Calculated properties

| Formula | Space group | System | Method | E_vac − E_CBM [eV] |
|---|---|---|---|---|
| (11-20) Ga2NP surface | P3m1, No. 156 | film thickness 5.3 Å | PBEsol+D3(BJ) | 4.4 |